Within harmonic transition-state theory on RPBE//rev-vdW-DF2, the reaction Rh(acac)(CO)2* → Rh(acac)(CO)* + CO* on Rh(111) precovered with 11.4 Al per nm² (1.57 nm² cell, acac: acetylacetonate) (remark: the surface itself rearranges; a bond is so stretched that an adsorbate may be little more than its pieces; it may split as it lands; the layer has a lower arrangement that the search missed; the search may have missed a lower arrangement of the layer; may be too fast, as any rise to the separated fragments isn't counted) is found to have a log10 k<sub>f</sub>(200 °C) in s⁻¹ of 3.6, a log10 k<sub>f</sub>(300 °C) in s⁻¹ of 5.1 and a log10 k<sub>f</sub>(400 °C) in s⁻¹ of 6.2.